| Compound | Symmetry | System | Theory | Remark | Near-Fermi-level density of states (DOS, window half-width ≈ 0.4 eV) [states/eV per atom] |
|---|---|---|---|---|---|
| RhSn2 | Cmce | +1% uniaxial strain along [100] | HSE06 hybrid DFT | doubtful: the average over energy may be far from the value at the Fermi level itself, and can even change the other way | 0.288 |